formula; symmetry; case; theory; remark; result
Ba2WO2N2; P21/c, no. 14; -; hybrid DFT (HSE06); -; "calculated minimum direct band gap 4.12 eV; calculated band gap in the presence of spin-orbit coupling 4.09 eV"
(001) V10Re3Fe3Sb2 surface; I4/mmm, no. 139; -; RPBE; on (001), next to V; "dissociative adsorption barrier of gas-phase H2 (RPBE) 1.26 eV; H2 dissociation TS energy (RPBE) 1.26 eV; final-state energy EFS for H2 dissociation (adjacent fragments, RPBE) 0.99 eV"
Ag23InS8Br8; C2; (100) surface; DFT (r2SCAN); -; E_surf 0.18 J/m^2
Pd11Se10; P4/mmm, no. 123; -; DFT (PBEsol); -; volume per atom 18.5 Å^3/atom